formula, space group, functional, remark, result
Hf5Ti5Sn6, Amm2, r²SCAN, -, mean Bader basin volume (Hf) 18.8 Å³; mean Bader basin volume (Ti) 12.6 Å³; mean Bader basin volume (Sn) 27.7 Å³
magnesium gold fluoride (MgAuF₆), "C2/c, #15", r²SCAN, -, energy of formation -2.05 eV/atom
calcium nickel nitride (Ca₈NiN₂), "C2/m, #12", r²SCAN, "metallic, and in good metals electrons carry most of the heat", bulk over shear modulus 2.12; longitudinal sound speed 4.92 km/s; transverse sound speed 2.65 km/s; mean sound speed 2.96 km/s; Debye temperature 292 K; minimum lattice thermal conductivity 0.63 W/(m K)
PaTl₂Sb₂Se₆, "C2/m, #12", r2SCAN+rVV10 shifted to the HSE06 gap, -, calculated onset above band gap 0.14 eV; onset of direct absorption at 10 per μm 3.19 eV; direct absorption at 589 nm 1.5 per μm; efficiency of an ideal solar cell 0.5 μm thick by direct absorption 14.9 %
Sr2FeO3Cl, P4/nmm, r2SCAN+U, -, field gradient Vzz (Fe) 3.43 ×10²¹ V/m²; field gradient's asymmetry (Fe) 0.00; field gradient Vzz (Cl) 0.23 ×10²¹ V/m²; field gradient's asymmetry (Cl) 0.00; quadrupole coupling size (Cl) 0.463 MHz; highest NQR line (Cl) 0.231 MHz
Pt5Cu6Zn, Immm, r²SCAN, -, mean Bader basin volume (Pt) 17.2 Å³; mean Bader basin volume (Cu) 10.5 Å³; mean Bader basin volume (Zn) 10.9 Å³
MgCoIn2, Imm2, r²SCAN, -, quadrupole coupling size (Co) 63.7 MHz; highest NQR line (Co) 13.6 MHz
mercury osmium bromide (HgOsBr₆), "C2/c, #15", r2SCAN+rVV10 shifted to the HSE06 gap, -, refractive index at long wavelengths 2.43; electronic permittivity 5.92; refractive index at 589 nm 3.20; birefringence at long wavelengths 0.171; birefringence at 589 nm 0.432; onset of direct absorption at 1 per μm 1.90 eV